Calculated properties

With r2SCAN with HSE06 band edges, we obtain for a W atom occupying a Sb lattice site (W$_{Sb}$) in LaSb$_{3}$O$_{9}$ (space group Cmcm) (site 8f at 0 0.38 0.59) (remark: further charges may be stable) an emission FWHM at 300 K for hole capture in charge state 0 of 0.66 eV.
With r2SCAN with HSE06 band edges, we obtain for a Ge atom occupying a Zr lattice site (Ge$_{Zr}$) in hafnium zirconate (space group Cmmm) an emission FWHM at 300 K for hole capture in charge state -2 of 0.70 eV.